[r²SCAN+rVV10] layered hexagonal AlN (layers constrained to be planar) with 25% of all cations replaced by Sc, exclusively in alternate basal planes, Al36Sc12N48 periodic cell, no epitaxial constraint, relaxed lattice: effective coordination number of Al = 4.6, mean bond length of Al = 1.983 Å, effective coordination number of Sc = 4.8, mean bond length of Sc = 2.070 Å, effective coordination number of N = 4.6, mean bond length of N = 2.002 Å